Simulation summary

At the HSE06 on r²SCAN geometries level, an O atom (neighbours Ga at 1.83 Å (which has 3 O), Ga at 1.91 Å (4 O), In at 2.17 Å (5 O); 3.24 Å from the defect) at an O vacancy (charge +1; the missing O was bonded to 1 In and 1 Ga; nearest metals Ga at 1.9 Å, In at 1.9 Å, In at 3.2 Å, Zn at 3.5 Å and Zn at 3.9 Å) in low-density amorphous structure of InGaZnO4 at 4.75 grams per cubic centimetre (remark: a learned potential made the glass; this form is never the stable one in HSE06) shows a s-like net spin within the atom's PAW radius of 0.005 electrons and a p contribution to the atom's net spin in its projector augmented-wave (PAW) sphere of 0.053 electrons.